Simulation summary

La2Rh2Sn [P4/mbm] by r2SCAN meta-GGA => ε″ (interband, 0.5 eV) 80, ε″ (interband, 0.75 eV) 44, ε″ (interband, 1 eV) 35, ε″ (interband, 1.25 eV) 32, ε″ (interband, 1.5 eV) 29, ε″ (interband, 2 eV) 16
monoclinic AuRhS2 [P2/c, No. 13] by r2SCAN meta-GGA => effective mass of holes in a direction inclined at 18° to [10−1] 0.11 mₑ, effective mass of holes in a direction inclined at 12° to [101] 1.3 mₑ, hole effective mass along the b axis 1.9 mₑ
cubic Cu3Te4W [P-43m, No. 215] by r²SCAN+rVV10 => small-sphere absorption in water over the 400–700 nm range 12 μm²/μm³, small-sphere absorption in water over the 700–1350 nm range 1.4 μm²/μm³
tetragonal Co3In2Nb [P4/mmm, No. 123] by r2SCAN meta-GGA => magnitude of CQ(In) 109 MHz, highest NQR transition frequency for In 18.1 MHz
LiBa2AlO4 [P21/m] by r2SCAN meta-GGA => Ba 5p PDOS per atom integrated over occupied states 5.9, barium 5p band centre (filled states only, valence band top at zero) -10.69 eV, Al 3p PDOS per atom integrated over occupied states 0.7, aluminum 3p band centre (filled states only, valence band top at zero) -2.38 eV, O 2p PDOS per atom integrated over occupied states 5.4, oxygen 2p band centre (filled states only, valence band top at zero) -1.41 eV
TaPdAu [Imm2] by r2SCAN meta-GGA => ⟨V_Bader⟩(Ta) 13.8 Å³, ⟨V_Bader⟩(Pd) 16.4 Å³, ⟨V_Bader⟩(Au) 18.6 Å³
monoclinic CaPdSr [P21/c, No. 14] by r2SCAN meta-GGA => λ_dip (reflectance) 400 nm, reflectivity at the dip wavelength 35 %
CsNa2CuO2 [Pnnm] by r2SCAN meta-GGA => hole effective mass along the b axis 10 mₑ, mh* along a 12 mₑ, hole effective mass along c 16 mₑ